r2SCAN+rVV10 run on amorphous Hf59La41 oxynitride with 29% N (remark: a learned potential made the glass) finished: harmonic cV at 100 K = 0.131 J/(g K), harmonic cV at 150 K = 0.185 J/(g K), harmonic cV at 200 K = 0.225 J/(g K), harmonic cV at 250 K = 0.253 J/(g K), harmonic cV at room temperature = 0.274 J/(g K), harmonic cV at 400 K = 0.299 J/(g K)